Calculated properties

compound & method & volume [Å³/atom] \\
\hline
MAX-phase V2GeC & r²SCAN+SOC & 12 \\